Calculated properties

According to r²SCAN, SrGa3Si3 in Pm-3n has an atomic volume of 23 Å3/atom.